Computed values

According to HSE06+D3(BJ), an O vacancy near the interface of amorphous Al2O3 on monolayer WSe2 (2.1 Å into the amorphous Al2O3 from interface 1, at a site bonded to 3 Al) (remark: one site in one model; shallow levels aren't counted; a lower structure may be missing) has an energetically favored charge state with E_F at the top of the valence band of monolayer WSe2 of 2 e and an equilibrium charge state (E_F at the 1L-WSe2 CBM) of 0.00 e.